Compound, System, Functional, Summed spin population Σρ(As) [electrons], Summed spin population Σρ(Ga) [electrons], Summed spin population Σρ(N) [electrons]
GaAs, "defect pair of a Ga-on-As antisite and substitutional N on the As site, -1 charge state, S = 1/2, symmetry close to C1", r2SCAN on HSE06 geometries, 0.40, 0.60, 0.00